Crystal; Space group; System; Theory; Remark; Result
Ni9O10Zn; No. 2; -; r²SCAN+U; -; "elongation of the equilibrium morphology 1; flatness of the equilibrium crystal shape 1; percentage area of the main crystallographic form in the equilibrium habit 33 %; ⟨γ⟩_Wulff 1.10 J m-2; E_f of a 5 nm nanoparticle -1.174 eV/atom; sphericity of the Wulff shape 0.81"
BiScTeO6; P-31c; (10-12) surface; r2SCAN meta-GGA; -; surface energy γ 0.81 J m-2
Ir2Mo6N3Os7; No. 189; -; r2SCAN meta-GGA; -; bulk elastic modulus 378 GPa
ordered In0.5Ga0.5As; No. 33; neutral In-site vacancy, In-rich; r²SCAN+rVV10; -; defect formation energy 3.56 eV
Er2Mg11Si; No. 129; -; r2SCAN meta-GGA; 4f levels left out; calculated energy band gap 0.00 eV
AsGeNi4 (210) surface; No. 11; no spin; r2SCAN meta-GGA; -; surface energy γ 1.07 J m-2
Mg10Ni3O16; No. 12; no spin; HSE06 hybrid DFT; -; "calculated E_g^dir 3.20 eV; mass per unit volume 3.95 g/cm3"
HMg14N28W14; No. 174; -; r2SCAN meta-GGA; -; net spin moment 0.00 μB per atom